Calculations on PtAlNbO6 in Pbcn with DFT (r2SCAN) yield a D_calc of 7.37 g/cm3, an energy relative to competing phases of 43 meV atom⁻¹ and an E_coh of 5.86 eV atom⁻¹.

Calculations on TiGaSn in Fddd with DFT (r2SCAN) yield a D_calc of 6.31 g/cm3, an energy relative to competing phases of 243 meV atom⁻¹, an E_coh of 3.73 eV atom⁻¹ and a density of states at the Fermi level of 0.51 per eV per atom.